Computed values

Calculations on Al substituting for Sn (Al$_{\mathrm{Sn}}$) in ordered Sn$_{0.25}$Si$_{0.75}$C in P-43m, No. 215 (1 out of 8) with PBE+D3(BJ) yield a largest single-site spin moment (m$_{max}$) of 0.064 μ_B.
With MACE-MPA-0 (machine-learned potential), we obtain for ordered MgZnSi$_{0.5}$Ge$_{0.5}$O$_{4}$ in Cm, No. 8 a cell volume per atom of 11.3 Å3/atom.
With r2SCAN, we obtain for In substituting for Pb (In$_{\mathrm{Pb}}$) in PbCdSSe in R3m, No. 160 (1 out of 7) (remark: doubtful) a substitution energy of 0.69 eV.
Calculations on RuCuAl$_{4}$ in R-3m, No. 166 with PBE yield a DOS within ~0.2 eV of E$_{F}$ of 0.372 states/eV per atom.